Ca2SiS4 in Fddd
functional: r²SCAN
pressure coefficient of the band gap dE_g/dP: -16.6 meV/GPa
calculated slope of Eg versus the natural logarithm of volume: 0.84 eV
calculated logarithmic volume derivative of the minimum direct bandgap: 0.93 eV
bulk modulus B: 50.5 GPa

orthorhombic Ba2Br2O in #72
functional: r2SCAN+rVV10
pressure coefficient of the band gap dE_g/dP: -114 meV/GPa
calculated slope of Eg versus the natural logarithm of volume: 3.58 eV
calculated logarithmic volume derivative of the minimum direct bandgap: 3.22 eV
bulk modulus B: 31.4 GPa

orthorhombic Ba3GeO in #74
functional: r2SCAN+rVV10
pressure coefficient of the band gap dE_g/dP: -26.1 meV/GPa
calculated slope of Eg versus the natural logarithm of volume: 1.11 eV
calculated logarithmic volume derivative of the minimum direct bandgap: 1.11 eV
bulk modulus B: 42.6 GPa

monoclinic C10H18CdO9 in #15
functional: r2SCAN+rVV10
pressure coefficient of the band gap dE_g/dP: -30.6 meV/GPa
calculated slope of Eg versus the natural logarithm of volume: 0.45 eV
calculated logarithmic volume derivative of the minimum direct bandgap: 0.46 eV
bulk modulus B: 14.9 GPa

orthorhombic ClTl in #63
functional: r2SCAN+rVV10
pressure coefficient of the band gap dE_g/dP: -159 meV/GPa
calculated slope of Eg versus the natural logarithm of volume: 3.77 eV
calculated logarithmic volume derivative of the minimum direct bandgap: 2.32 eV
bulk modulus B: 23.7 GPa
experiment: ClTl (cubic, Pm-3m): bulk modulus 23.6 GPa (single crystal, 293 K, from single-crystal elastic constants)

Li6NBr3 in Ibca
functional: r²SCAN
pressure coefficient of the band gap dE_g/dP: 92.3 meV/GPa
calculated slope of Eg versus the natural logarithm of volume: -2.36 eV
calculated logarithmic volume derivative of the minimum direct bandgap: -2.36 eV
bulk modulus B: 25.6 GPa

rhombohedral pyrochlore La3O14Sb3Zn2
functional: r²SCAN
pressure coefficient of the band gap dE_g/dP: 37.2 meV/GPa
calculated slope of Eg versus the natural logarithm of volume: -6.18 eV
calculated logarithmic volume derivative of the minimum direct bandgap: -6.18 eV
bulk modulus B: 166 GPa

C-type FeO9P3
functional: r2SCAN+U
pressure coefficient of the band gap dE_g/dP: 24.2 meV/GPa
calculated slope of Eg versus the natural logarithm of volume: -1.36 eV
relative change in magnetic moment per unit volumetric strain, (dM/M)/(dV/V): 0.00
bulk modulus B: 56.4 GPa